DFT results

Zr6FeSi2 (P31m), Pb substituting for Si, 1 in 6; r2SCAN+SOC; density of states within about 0.4 eV of the Fermi level 0.998 states/eV per atom
La2Pd3AgP4 (C222, orthorhombic), Pt_{Pd} defect (4-fold site), 1 in 9; DFT-r2SCAN; density of states within about 0.4 eV of the Fermi level 0.324 states/eV per atom
Zr2Ta3WC6 (P-3m1, trigonal), neutral Vac_{Zr} defect, 36-atom cell; DFT-PBEsol; density of states within about 0.4 eV of the Fermi level 0.264 states/eV per atom
HfNb2VC4 (I4/mmm); DFT (LDA); density of states within about 0.4 eV of the Fermi level 0.429 states/eV per atom
Mg2PtPd3 (Cmmm, orthorhombic), neutral Vac_{Pd} defect (next to 4 Mg, 4 Pd and 4 Pt), 36-atom cell; HISS; density of states within about 0.4 eV of the Fermi level 0.284 states/eV per atom
Ir3Si (I4/mcm, tetragonal); HSE03; density of states within about 0.4 eV of the Fermi level 0.421 states/eV per atom
Zr5TiZn6 (Cmmm, orthorhombic), neutral Vac_{Zr} defect (site 3 of 3), 36-atom cell; DFT-HSE06; density of states within about 0.4 eV of the Fermi level 0.498 states/eV per atom
CoAl5 (I4/mcm, tetragonal); BLYP; density of states within about 0.4 eV of the Fermi level 0.322 states/eV per atom
SrCu3Ge2 (P63/mmc), Li substituting for Cu (7-fold site), 1 in 18; DFT-PBEsol; density of states within about 0.4 eV of the Fermi level 0.384 states/eV per atom
La2HfZrPt2 (C2/c, monoclinic); DFT-HSE06; density of states within about 0.4 eV of the Fermi level 0.716 states/eV per atom
Co5Pd (P-3m1, trigonal), Ag_{Pd} defect, 12.5% Ag; DFT-r2SCAN; density of states within about 0.4 eV of the Fermi level 0.758 states/eV per atom; spin polarisation near the Fermi level -64.54 %; net spin moment of the cell 73.86 μB; largest spin moment on one atom 2.020 μB
Zr3TaWC5 (R3m, rhombohedral); DFT-r2SCAN; density of states within about 0.4 eV of the Fermi level 0.254 states/eV per atom
Y3ZnAl2 (P4/mmm, tetragonal); BEEF-vdW; density of states within about 0.4 eV of the Fermi level 0.594 states/eV per atom
RhZnSb (F-43m, cubic), neutral Vac_{Rh} defect, 24-atom cell; optB88-vdW; density of states within about 0.4 eV of the Fermi level 0.555 states/eV per atom
Ba2PdZn3Ga4 (P-4m2, tetragonal), neutral Vac_{Ba} defect, 30-atom cell; optB88-vdW; density of states within about 0.4 eV of the Fermi level 0.466 states/eV per atom
V2ZrCrN4 (Pmmm, orthorhombic); HISS; density of states within about 0.4 eV of the Fermi level 0.107 states/eV per atom; spin polarisation near the Fermi level -33.50 %; highest zone-centre vibration of the computed cell 692.5 cm⁻¹; largest spin moment on one atom 2.610 μB
ScPtNiSn (F-43m), neutral Sn vacancy, 32-atom cell; DFT-PBEsol; density of states within about 0.4 eV of the Fermi level 0.588 states/eV per atom
RuCo2Ni2Si10 (I4/mmm, tetragonal), Sn_{Si} defect (next to 2 Co, 2 Ni and 6 Si), 5% Sn; SG4 (remark: doubtful: the cells may differ in a second way, such as a distortion that only some of them made, so their differences needn't come from the stated change); density of states within about 0.4 eV of the Fermi level 0.301 states/eV per atom
TaNb2SiC4 (P3m1), B substituting for C (next to 3 Nb and 1 Si), 1 in 16; DFT-PBEsol; density of states within about 0.4 eV of the Fermi level 0.376 states/eV per atom
Zr2AgS4 (Fd-3m, cubic), Se_{S} defect, 1 in 32; vdW-DF-cx; density of states within about 0.4 eV of the Fermi level 0.412 states/eV per atom
TiGaAl (I4_1/amd, tetragonal); r2SCAN+SOC; density of states within about 0.4 eV of the Fermi level 0.412 states/eV per atom
InAl8 (I4/mmm, tetragonal), neutral Vac_{Al} defect (next to 11 Al and 1 In), 27-atom cell; HSEsol+SOC (remark: doubtful); density of states within about 0.4 eV of the Fermi level 0.335 states/eV per atom
Pt2SbSe3 (P-3, trigonal), In_{Sb} defect, 1 in 6; SG4; density of states within about 0.4 eV of the Fermi level 0.379 states/eV per atom
HfZr2N (Cmc2_1, orthorhombic), neutral Vac_{Hf} defect, 32-atom cell; r2SCAN+D3(BJ); density of states within about 0.4 eV of the Fermi level 0.694 states/eV per atom